First-principles data

Calculations on an O atom (bonded to 1 In, 1 Ga and 1 Zn; 3.49 Å from the defect) at an O vacancy holding one H (charge +1; as H on metal; the missing O was bonded to 1 In and 2 Zn; nearest metals Zn at 1.8 Å, In at 2.2 Å, Zn at 2.9 Å, Ga at 3.1 Å and Ga at 3.2 Å) in amorphous InGaZnO4 of low density (5.24 g/cm³) with DFT (r2SCAN) (remark: not checked against measurements; a learned potential made the glass; without the cell's charged background, about 0.2 eV higher per unit of positive charge; with the core hole its sign may differ) yield an initial-state O 1s binding-energy shift (relative to its element's mean in the defect-free film) of -0.24 eV and an initial-state O 1s binding-energy shift (relative to the same atom without the defect) of -0.30 eV.